Calculated properties

We ran r2SCAN+rVV10 on a surface Ta atom (bonded to 3 N, and to O and Mo of the adsorbate; level with the adsorbate-free surface's top heavy atom; one of 2 alike) beside reacted MoO2Cl2 (split into ClMo (on Ta), 2 × O (on Ta) and Cl (on Ta)) on bare θ-TaN(0001), ending in Ta (adsorbate coverage of 1.12 per nm²) (remark: the surface is metastable, as it has a lower form; other products may be lower) and found that its shortest bond length Ta-N is 2.25 Å, its longest bond length Ta-N is 2.27 Å, its bond length Ta-O (to the adsorbate) is 2.05 Å and its bond length Ta-Mo (to the adsorbate) is 2.57 Å.